DFT results

- ordered W0.5Mo0.5Se2 (space group P-6m2, #187), T = 300 K: r²SCAN+rVV10 third- to second-order force ratio F3/F2 in percent at classical thermal displacements 12, % of heat-carrying phonon scattering from 4ph processes 2, Wigner coherence term as a percentage of total κL 0.00
- F5YZn (space group C2/c, #15), T = 300 K: r²SCAN third- to second-order force ratio F3/F2 in percent at classical thermal displacements 21, % of heat-carrying phonon scattering from 4ph processes 26, Wigner coherence term as a percentage of total κL 28
- NaAuO2 (space group Cmcm), at 300 K: r²SCAN third- to second-order force ratio F3/F2 in percent at classical thermal displacements 15, % of heat-carrying phonon scattering from 4ph processes 20, Wigner coherence term as a percentage of total κL 5
- Ba3O9TiZr2 (space group P-3m1, #164), T = 600 K: r²SCAN third- to second-order force ratio F3/F2 in percent at classical thermal displacements 19, % of heat-carrying phonon scattering from 4ph processes 19, Wigner coherence term as a percentage of total κL 34
- Ba2BiInSe5 (space group Cmc21), at 300 K: r²SCAN+rVV10 third- to second-order force ratio F3/F2 in percent at classical thermal displacements 22, % of heat-carrying phonon scattering from 4ph processes 8, Wigner coherence term as a percentage of total κL 11
- La2S5Th (space group Pnma, #62), T = 600 K: r²SCAN third- to second-order force ratio F3/F2 in percent at classical thermal displacements 22, % of heat-carrying phonon scattering from 4ph processes 7, Wigner coherence term as a percentage of total κL 23
- Cu2La2O5 (space group P42/m, #84), T = 300 K: r²SCAN third- to second-order force ratio F3/F2 in percent at classical thermal displacements 17, % of heat-carrying phonon scattering from 4ph processes 3, Wigner coherence term as a percentage of total κL 6
- Cs2Ni3S4 (space group Fmmm), at 300 K: r²SCAN third- to second-order force ratio F3/F2 in percent at classical thermal displacements 20, % of heat-carrying phonon scattering from 4ph processes 10, Wigner coherence term as a percentage of total κL 3
- BaSrCu2O4 (space group Amm2), at 300 K: r²SCAN third- to second-order force ratio F3/F2 in percent at classical thermal displacements 19, % of heat-carrying phonon scattering from 4ph processes 11, Wigner coherence term as a percentage of total κL 7
- O9P3Ru (space group P-1, #2), T = 300 K: r²SCAN third- to second-order force ratio F3/F2 in percent at classical thermal displacements 13, % of heat-carrying phonon scattering from 4ph processes 24, Wigner coherence term as a percentage of total κL 5
- suzukiite (BaO7Si2V), T = 600 K: r²SCAN+U third- to second-order force ratio F3/F2 in percent at classical thermal displacements 20, % of heat-carrying phonon scattering from 4ph processes 18, Wigner coherence term as a percentage of total κL 17
- antifluorite lithium selenide (space group Fm-3m, #225), T = 300 K: r²SCAN third- to second-order force ratio F3/F2 in percent at classical thermal displacements 26, % of heat-carrying phonon scattering from 4ph processes 9, Wigner coherence term as a percentage of total κL 2